Calculated properties

Formula	Space group	Case	Theory	Remark	Result
reaction Ir(EtCp)(cod)* → Ir(cyclo[CCH2CH2CHCHCH2CH2CH])(EtCp)* + H* on Ir(211)	-	cod: 1,5-cyclooctadiene	rev-vdW-DF2	this method missed its lab check; an adsorbate's ring lies on the surface, and has nearly left its metal	activation barrier from the adsorbed reactant 0.26 eV
TiSi2	Cmcm	Sc migration by the vacancy mechanism, on Ti's site, paired with a vacancy of Ti, axes a < c < b	r²SCAN	not checked against measurements; an upper bound; activation energies built on it missed their lab check	migration barrier (along [001]) 5.27 eV; upper bound on the migration barrier (within the (010) plane) 5.64 eV; upper bound on the migration barrier (in all three dimensions) 6.63 eV; top of the highest hop in which the guest moves (above the lowest guest-vacancy pair) 4.67 eV
clean Si0.5Ge0.5(100)-p(2×2) with buckled dimers	-	C atom (bonded to 2 O, and to Ge of the surface) of intact adsorbed CO2, coverage 0.82 per nm²	r2SCAN+rVV10	one random arrangement of the alloy	shortest bond length C-O 1.18 Å; longest bond length C-O 1.37 Å; bond length C-Ge (to the surface) 2.08 Å; height above the adsorbate-free surface's top heavy atom 1.4 Å
MgZnO2:Hf (Pmc2₁, No. 26) with Hf substituting for 3.12% of the Zn (6.6×10²⁰ cm⁻³)	-	ordered alloy, periodic array of neutral dopants, at the undoped r2SCAN lattice, no spin-orbit coupling	r²SCAN	not checked against measurements	shift on doping of the lowest level into which the valence band edge splits -0.046 eV; spectral weight of the lowest level into which the valence band edge splits 16 %; shift on doping of the second-lowest level into which the valence band edge splits 0.009 eV; spectral weight of the second-lowest level into which the valence band edge splits 66 %